Simulation summary

ordered AlP₀.₇₅Sb₀.₂₅ (space group R3m), under uniaxial strain of -2% in the [0001] direction by PET-MAD-S 1.6+D3(BJ) (machine-learned potential) -> strain energy 3.890 meV atom⁻¹, axial stress under uniaxial loading (tensile positive) -2.747 GPa
γ-N₃Nb₄ by DFT-PBE -> near-Fermi-level density of states (DOS, window half-width ≈ 0.2 eV) 0.384 states/eV per atom